{"formula": "Ge2Sn4S3Se3", "sg": "P2/m", "xc": "PBEsol", "mass density [g/cc]": 5.635, "average nearest-neighbour interatomic distance [angstrom]": 2.836, "a [angstrom]": 7.004, "lattice parameter b [angstrom]": 4.041, "lattice parameter c [angstrom]": 9.926, "angle β between the conventional lattice vectors a and c [°]": 90.06}
{"formula": "ZrGeO4", "sg": "P-4m2", "xc": "PBEsol", "mass density [g/cc]": 5.980, "average nearest-neighbour interatomic distance [angstrom]": 1.948, "a [angstrom]": 3.431, "lattice parameter c [angstrom]": 5.375, "mean Ge-site bond distance (CN = 4) [angstrom]": 1.916}